A N-on-C substitution (NC) (next to 3 Nb and 2 Ta) in ordered Ta0.5Nb0.5C (P-6, #174) (16.7% N) was studied in revTPSS (remark: doubtful: the cell's symmetry or starting geometry may have kept it from a lower structure), where its DOS near E_F (about ±0.4 eV) equals 0.496 states/eV per atom.
Within DFT-PBE, a neutral O interstitial (O(i)) in AlGaO3 (R-3, #148) (40-atom cell, from the pure elements) (remark: doubtful: it includes the strain energy of another functional's geometry) is found to have a formation enthalpy of 3.73 eV.
Within PBE0, K4Na4O2I3Cl (Amm2) (remark: doubtful: it includes the strain energy of another functional's geometry) is found to have an alloy formation enthalpy from the I4/mmm parent compounds K2Na2OI2 and K2Na2OCl2 of 9.583 meV atom⁻¹.
Within BLYP, the (111) face of AgW3 (Pm-3m, #221) (6.9 Å film) is found to have a DOS near E_F (about ±0.2 eV) of 1.260 states/eV per atom.
A neutral Te vacancy in a sheet of MoSeTe (36-atom cell) was studied in DFT-PBEsol (remark: doubtful), where its ionisation energy equals 5.54 eV.
Within HSEsol, the (010) face of silicon(IV) oxide (SiO2) (Pna2_1, #33) (14.2 Å film) is found to have an ionisation energy of 9.36 eV. As measured, SiO2 (amorphous) has an ionisation energy of 9.4 eV.
Within DFT-PBE, ordered GaTe0.75S0.25 (P3m1, #156) is found to have a calculated band gap E_g of 0.47 eV.
Within GFN1-xTB (tight binding), Ga substituting for Si (site 3 of 3) in Si5C3Ge2 (Imm2) (20% Ga) is found to have a DOS near E_F (about ±0.4 eV) of 0.134 states/eV per atom.